DFT results

| compound | case | theory | remark | ΔH_f (q = +1) [eV] |
|---|---|---|---|---|
| O vacancy near the interface of amorphous Al2O3 on monolayer MoS2 | 3.8 Å into the amorphous Al2O3 from interface 2, at a site bonded to 3 Al, Fermi level at the VBM of monolayer MoS2, against O2 molecules | HSE06+D3(BJ) | one site in one model; not converged with the cell's size; not checked against measurements | 4.19 |